Simulation summary

Within r²SCAN+rVV10, Ba2Sn3S8 (C2/m) (600 K) is found to have a frequency ω at which the normalized cumulative κL of 100 nm grains reaches 50% of 37 cm⁻¹ and a frequency ω at which the normalized cumulative κL of 100 nm grains reaches 90% of 108 cm⁻¹.
Ba2TiOF6 (Cc) (300 K) was studied in DFT-r2SCAN, where its frequency ω at which the normalized cumulative κL of 100 nm grains reaches 50% equals 50 cm⁻¹ and its frequency ω at which the normalized cumulative κL of 100 nm grains reaches 90% equals 728 cm⁻¹.
Within DFT-r2SCAN, Mg2AlTaN4 (Pmn2_1) (600 K) is found to have a frequency ω at which the normalized cumulative κL of 100 nm grains reaches 50% of 100 cm⁻¹ and a frequency ω at which the normalized cumulative κL of 100 nm grains reaches 90% of 312 cm⁻¹.
Cs3P6N11 (P4_132) (300 K) was studied in DFT-r2SCAN, where its frequency ω at which the normalized cumulative κL of 100 nm grains reaches 50% equals 172 cm⁻¹ and its frequency ω at which the normalized cumulative κL of 100 nm grains reaches 90% equals 513 cm⁻¹.